DFT results

BaSrVO4 [P4/nmm], bands: r2scan, kelvin: 600 by r2SCAN+DMFT on the frontier bands at 600 K -> instantaneous local moment along one axis by DMFT on the frontier bands 0.99 μB
BiCrO4 [I41/a, No. 88], bands: r2scan, kelvin: 600 by r2SCAN+DMFT on the frontier bands at 600 K -> instantaneous local moment along one axis by DMFT on the frontier bands 1 μB